Calculated properties

## Y5LiS8 in I-4
DD-r²SCANH results
calculated band gap: 3.25 eV